Calculated properties

compound & case & theory & remark & result \\
\hline
hydrolysis of the Zr–N bond by liquid water in the ZrF$_{3}$-NHZr(OH)$_{3}$ cluster model of an oxidized zirconium nitride surface & +3 explicit H2O, pure H2O, hydrolysis & ωB97M-V/SMD//B3LYP-D4 & this method missed its lab check; the metal has fewer neighbors than in many solids, so may react far more easily than its film; the metal may hold too few waters; ωB97M-V's barriers on metals are below measured ones; forms with a further bridge, which can be much lower, were left out & Gibbs energy barrier at 25 °C (largest rise from the reactants or any minimum reached first) 77.5 kJ/mol; log10 of the Eyring rate per bond in s⁻¹ (25 °C, in pure water) -0.8 \\
Si-N bond-breaking reaction in wet etching of silicon nitride by aqueous HF plus H$_{3}$O⁺ (cluster model Si(NHSiH$_{3}$)$_{2}$(NH$_{2}$)-NH$_{2}$) & 3 further explicit waters, etchant at 1 mol/L, its parts already together, a second alternative to the lowest path found, associative path & r2SCAN-D4/SMD//B3LYP-D4 & this method missed its lab check; rough, as a constrained structure stands in for a saddle; ωB97M-V's Si-N barriers are far below those from measured etch rates & Gibbs energy barrier at 25 °C (largest rise from the reactants or any minimum reached first) 42.7 kJ/mol \\
the aqueous cleavage of the Si-F bond of Si(OSiH3)3-F (a cluster model of fluorinated SiO2) by acid hydrolysis with H3O⁺ & 3 further explicit waters, etchant at 1 mol/L, an alternative to the lowest path found, associative path & LC-ωPBE-D3(BJ)/SMD//B3LYP-D4 & this method missed its lab check; probably too high, as the hydronium must stay beside the bond & Gibbs energy barrier at 25 °C (largest rise from the reactants or any minimum reached first) 111.7 kJ/mol \\
aqueous-phase scission of the silicon–nitrogen bond in Si(CH$_{3}$)$_{2}$(NH$_{2}$)-NHSiH$_{3}$ (a molecular model for SiCN) by the HF$_{2}$⁻ ion & 3 additional explicit water molecules, 1 M etchant, associative mechanism & LC-ωPBE-D3(BJ)/SMD//B3LYP-D4 & this method missed its lab check; probably overstates the barrier, as another protonated group would leave first; ωB97M-V's Si-N barriers are far below those from measured etch rates & Gibbs energy barrier at 25 °C (largest rise from the reactants or any minimum reached first) 74.2 kJ/mol; log10 of the Eyring rate per bond in s⁻¹ (25 °C, 1 mol/L of etchant) -0.2 \\
breaking of the Ge-O bond in a cluster model of GeO$_{2}$, Ge(OGeH$_{3}$)(OH)$_{2}$-OGeH$_{3}$, on reaction with F⁻ in the aqueous phase & 3 additional explicit water molecules, 1 M etchant, associative mechanism & r2SCAN-D4/SMD//B3LYP-D4 & this method missed its lab check & Gibbs energy barrier at 25 °C (largest rise from the reactants or any minimum reached first) 51.6 kJ/mol; log10 of the Eyring rate per bond in s⁻¹ (25 °C, 1 mol/L of etchant) 3.7 \\
HCl-induced scission of the Si–O linkage of Si(OH)$_{3}$-OH in the aqueous phase & direct reaction with 1 molar preassociated etchant, no adduct formed, 3 added explicit waters, not the lowest path identified & r2SCAN-D4/SMD//B3LYP-D4 & this method missed its lab check & Gibbs energy barrier at 25 °C (largest rise from the reactants or any minimum reached first) 80.6 kJ/mol \\
neutral Si–O bond hydrolysis in SiF$_{3}$–OSiF$_{3}$ (SiO$_{2}$ cluster model) in water & in neat water with 3 additional explicit waters, associative route & LC-ωPBE-D3(BJ)/SMD//B3LYP-D4 & this method missed its lab check & Gibbs energy barrier at 25 °C (largest rise from the reactants or any minimum reached first, even off the path) 34.8 kJ/mol; log10 of the Eyring rate per bond in s⁻¹ (25 °C, in pure water) 6.7 \\
oxidation of the Ge-Si bond in the SiGe cluster model Ge(SiH$_{3}$)(OH)$_{2}$-SiH$_{3}$ by aqueous peracetic acid & 1 M etchant, +3 explicit H2O, multi-step oxidation & LC-ωPBE-D3(BJ)/SMD//B3LYP-D4 & this method missed its lab check; ωB97M-V's barriers for Ge and SiGe are far above those from measured etch rates & Gibbs energy barrier at 25 °C (largest rise from the reactants or any minimum reached first) 87.8 kJ/mol; log10 of the Eyring rate per bond in s⁻¹ (25 °C, 1 mol/L of etchant) -2.6 \\